Simulation summary

When the reaction SiH4(g) → SiH3* + H* (dissociative adsorption) at facing atoms of two dimer rows (bare Si and bare Si) on clean Si(001)-2x1 (2.36 nm² surface cell) is calculated with r2SCAN+rVV10, the zero-point correction to the activation barrier (from the adsorbed state) is -0.01 eV, the zero-point correction to the transition-state energy (relative to the separated reactants) is 0.03 eV and the zero-point correction to the adsorption energy before reaction is 0.04 eV. When the reaction HfCl4 → HfCl3* + Cl* (dissociative adsorption) on bare m-ZrO<sub>2</sub>(-111) (1.33 nm² surface cell) is calculated with r2SCAN+rVV10, the zero-point correction to the activation barrier (from the adsorbed state) is 0.00 eV, the zero-point correction to the transition-state energy (relative to the separated reactants) is 0.03 eV, the zero-point correction to the adsorption energy before reaction is 0.03 eV and the zero-point correction to the reaction energy (from the separated reactants to the product) is 0.04 eV. We ran r2SCAN+rVV10 on the etch step (*O)3SiF + CF4(g) → (*O)2SiF2 + *OCF3 (CF4 breaking the Si-O back bond) on α-cristobalite SiO2(101) with 4.9 single silanols per nm² (1.63 nm² cell) and found that its zero-point correction to the activation barrier (from the adsorbed state) is -0.03 eV, its zero-point correction to the transition-state energy (relative to the separated reactants) is -0.01 eV, its zero-point correction to the adsorption energy before reaction is 0.02 eV and its zero-point correction to the reaction energy (from the separated reactants to the product) is 0.03 eV. We ran r2SCAN+rVV10 on the etch step *Pt + *O → PtO(g) (the Pt is an adatom, and takes O from the terrace) on Pt(111) with a terrace O coverage of 0.9 nm⁻² (1.07 nm² surface cell) (remark: its electronic state is in doubt) and found that its zero-point correction to the activation barrier is -0.03 eV. We ran r2SCAN+rVV10 on the reaction SiH3CH3(g) → SiH2CH3* + H* (dissociative adsorption) at the two atoms of one dimer (bare Si and bare Si) on clean Si(001)-(2×1) with a subsurface Ge atom under the reaction site (2.36 nm² surface cell) and found that its zero-point correction to the activation barrier (from the adsorbed state) is -0.02 eV, its zero-point correction to the transition-state energy (relative to the separated reactants) is 0.00 eV, its zero-point correction to the adsorption energy before reaction is 0.03 eV and its zero-point correction to the reaction energy (from the separated reactants to the product) is 0.05 eV. We ran r2SCAN+rVV10 on the reaction SiH3CH3(g) → SiH2CH3* + H* (dissociative adsorption) at the two atoms of one dimer (bare Ge and bare Ge) on clean Ge(001)-2x1 (2.56 nm² surface cell) and found that its zero-point correction to the activation barrier (from the adsorbed state) is -0.05 eV, its zero-point correction to the transition-state energy (relative to the separated reactants) is -0.03 eV, its zero-point correction to the adsorption energy before reaction is 0.02 eV and its zero-point correction to the reaction energy (from the separated reactants to the product) is 0.02 eV. We ran r2SCAN+rVV10 on the etch step CH2F2(g) → CH2F (on 1 Hf and 1 O) + F (on 2 Hf) (CH2F2 breaking its C-F bond) on bare m-HfO<sub>2</sub>(001) surface (1.06 nm² surface cell) (remark: the surface is metastable, as it has a lower form) and found that its zero-point correction to the activation barrier (from the adsorbed state) is -0.08 eV, its zero-point correction to the transition-state energy (relative to the separated reactants) is -0.05 eV, its zero-point correction to the adsorption energy before reaction is 0.04 eV and its zero-point correction to the reaction energy (from the separated reactants to the product) is 0.04 eV. We ran r2SCAN+rVV10 on the reaction 2 N (adatoms) → N2(g) (desorption of a group V dimer) at two adatoms in neighbouring hollows (bare N and bare N) on clean GaN(0001) with N adatoms, strained by +3.0% in its plane (not counting the cost of moving one adatom there from the 2×2 pattern, 1.11 nm² cell) (remark: the surface rearranged as it relaxed) and found that its zero-point correction to the activation barrier is -0.08 eV and its zero-point correction to the reaction energy (to the separated products) is -0.10 eV. We ran r2SCAN+rVV10 on the reaction Cl* + H* → HCl(g) (recombinative desorption) at the two atoms of one dimer (Si-Cl and C-H) on otherwise H-covered Si(001) with a (2×1) reconstruction (2.36 nm² surface cell) and found that its zero-point correction to the activation barrier is -0.19 eV and its zero-point correction to the reaction energy (to the separated products) is -0.15 eV. We ran r2SCAN+rVV10 on the etch step (*N)Si(OH)3 + HF(g) → *NH + SiF(OH)3(g) (HF breaking the last Si-N back bond; once the site has reacted with 2 H2O) on β-Si3N4(0001) with 6.0 NH2 and 6.0 NH per nm² (1.50 nm² cell) and found that its zero-point correction to the activation barrier (from the adsorbed state) is 0.06 eV, its zero-point correction to the transition-state energy (relative to the separated reactants) is 0.10 eV, its zero-point correction to the adsorption energy before reaction is 0.04 eV and its zero-point correction to the reaction energy (from the separated reactants to the separated products) is 0.05 eV. When the reaction Be (adatom) + In (top layer) → Be (top layer) + In (adatom) (an adatom's exchange into the top layer) on clean InN(11-20) (1.40 nm² cell) is calculated with r2SCAN+rVV10, the zero-point correction to the activation barrier is -0.01 eV and the zero-point correction to the reaction energy is 0.02 eV.